DFT results

compound, space group, case, functional, result
rhombohedral Ga5As4Sb(11-20) slab, R3m, 6.2 Å film, PBE, mean nearest-neighbour distance 2.501 Å; film thickness measured between the outermost atomic centers 5.002 Å; minimum nearest-neighbour distance 2.463 Å
AlB2-type molybdenum diboride, -, "C at the B position, 1 in 16", LAK, density of states within about 0.4 eV of the Fermi energy 0.466 states/eV per atom
hexagonal Sc2H3P3O9, P63/m, "neutral vacant H site, 34-atom cell", AM05, net spin magnetisation per cell 1 μ_B; highest spin magnetic moment among all atomic sites 0.251 μ_B
InGa2As3, Imm2, -, PET-MAD-S 1.6 (machine-learned potential), heat of formation -0.41 eV per atom